Ti₂Ba₃O₇ (space group #44) (-3% biaxial strain in the (010) plane, other dimensions held) was studied in SG4, where its theoretical minimum direct band gap equals 1.988 eV.

MgAu4In2 (space group I4/mmm) was studied in HSE06, where its mean atomic volume equals 20.1 A^3/atom.

Within PBEsol, Ca2TaSnO6 (space group R3) is found to have a formation energy of -2.63 eV per atom.

Within r2SCAN, AgPt₂La₃Mg₃ (space group #189) is found to have a volumetric mass density of 7.533 g/cm3, a mean nearest-neighbour distance of 2.954 Å, a cell parameter a of 7.767 Å, a cell parameter along the c axis of 4.167 Å and an average Ag-site bond length (6 nearest neighbors) of 2.806 Å.

Within PBEsol, Cd₂InFe₃ (space group #123) is found to have a theoretical E_gap of 0.00 eV.

TiHfGe₂O₈ (space group #82) (+1.6% biaxial strain in the (001) plane) was studied in DD-PBE0, where its theoretical minimum direct band gap equals 4.141 eV and its median ħω of optical transitions equals 9.334 eV.

Within r2SCAN, Ge₂Sn₃C₃ (space group #6) (-0.75% uniaxial strain along [100]) is found to have a mean atomic volume of 17.8 A^3/atom.

SnCdPb₂Te₄ (space group #74) (Imma order with 62% unlike pairs) was studied in LDA (remark: doubtful: it includes the strain energy of another functional's geometry), where its formation energy equals -0.29 eV per atom.

Within PBEsol, Ti4Mn3Fe (space group P4/mmm) (+3% biaxial strain in the (100) plane) is found to have a density of states N(E) averaged over approximately EF ± 0.2 eV of 0.977 states/eV per atom, a strain energy of 25.87 meV/atom and a mean in-plane stress σ∥ (positive = tensile) of 10.82 GPa.

SnPdSc (space group #189) was studied in HSE06, where its density of states N(E) averaged over approximately EF ± 0.2 eV equals 0.216 states/eV per atom.

Pb₄CGe₃ (space group #156) was studied in PBEsol, where its theoretical E_gap equals 0.00 eV.

Within HSE06, SnPd₃ (space group #225) is found to have a formation energy of -0.65 eV per atom.

Within r2SCAN, RuNi2Pt2Pd (space group P4/mmm) (-2% biaxial strain in the (001) plane) is found to have a net spin moment of 0.41 μ_B/atom.

Within PET-OMat-S (machine-learned potential), CaIr2Al7 (space group I4/mmm) is found to have a mean atomic volume of 18.2 A^3/atom.

AuFe₄Mo (space group #216) (+2% biaxial strain in the (001) plane) was studied in MACE-MPA-0 (machine-learned potential), where its strain energy equals 8.969 meV/atom and its mean in-plane stress σ∥ (positive = tensile) equals 5.433 GPa.

AgCuF₂ (space group #51) was studied in MS2, where its density of states N(E) averaged over approximately EF ± 0.2 eV equals 0.884 states/eV per atom.

Ni5PbGe (space group P4/mmm) was studied in HSE06, where its bulk modulus B0 equals 164 GPa.

Within rev-vdW-DF2, Ge₂SeTe (space group #11) is found to have a theoretical E_gap of 0.15 eV.

SrScAlSe4 (space group P4/nbm) was studied in MACE-MPA-0 (machine-learned potential), where its minimum optical phonon frequency ω_min at the Γ point (imaginary modes negative) equals 43.86 cm⁻¹.

Mg2MnSe3 (space group Imm2) (spins parallel) was studied in r2SCAN, where its maximum atom-resolved spin moment equals 4.423 μ_B.

Within r2SCAN, TiZrGeSi₃ (space group #5) (+3.6% uniaxial strain along [001]) is found to have a cell parameter a of 5.023 Å, a unit-cell edge length b of 8.557 Å, a cell parameter along the c axis of 5.245 Å, a volumetric mass density of 5.081 g/cm3, a mean nearest-neighbour distance of 2.650 Å and a minimum distance from Ge to its nearest neighbors of 2.612 Å.

YBa₂SrTe₄ (space group #10) (on the lattice of SrCa2YTe4) was studied in r2SCAN, where its density of states N(E) averaged over approximately EF ± 0.2 eV equals 0.256 states/eV per atom, its G_VRH equals 29.61 GPa, its Hill Young's modulus EH equals 78.01 GPa, its isotropic Poisson ratio (VRH) equals 0.317, its vL (polycrystal) equals 4.246 km s⁻¹ and its transverse wave speed cT in a polycrystalline solid equals 2.197 km s⁻¹.

Within BEEF-vdW, Sn4SSe6Te (space group P3m1) (remark: doubtful: it includes the strain energy of another functional's geometry) is found to have a formation energy of -0.28 eV per atom.

Within SevenNet-0 (machine-learned potential), Ta₃NaRb₂S₉ (space group #164) is found to have a formation energy of -0.92 eV per atom.

Within vdW-DF, SrKGeO₃F (space group #187) is found to have a theoretical E_gap of 2.89 eV.

Within r2SCAN, Au₂PbSiS₄ (space group #23) is found to have an electron effective mass of 0.53 mₑ.

In₅CN₄ (space group #87) (+1.5% biaxial strain in the (110) plane) was studied in r2SCAN, where its density of states N(E) averaged over approximately EF ± 0.2 eV equals 0.472 states/eV per atom, its strain energy equals 5.169 meV/atom and its mean in-plane stress σ∥ (positive = tensile) equals 4.333 GPa.

Within HSE03, NiCo₂RuGe₂ (space group #156) (on the lattice of RuCo2NiSi2) is found to have a net spin moment of 0.62 μ_B/atom.

CTe₂ (space group #64) was studied in LDA (remark: doubtful: it relaxed to a cell whose proportions differ from the given one's by over 8%), where its mean atomic volume equals 27.6 A^3/atom.

Within PBEsol, TaEuSe₄ (space group #15) (remark: doubtful: the average over energy may be far from the value at the Fermi level itself, and can even change the other way) is found to have a density of states N(E) averaged over approximately EF ± 0.4 eV of 1.368 states/eV per atom.

Within BLYP, Mo₂Nb₂CN₃ (space group #156) (+2.4% uniaxial strain along [0001], other dimensions held) is found to have a density of states N(E) averaged over approximately EF ± 0.2 eV of 0.386 states/eV per atom.

LiCaSeF (space group #129) was studied in PET-MAD-S 1.6 (machine-learned potential), where its formation energy equals -2.70 eV per atom.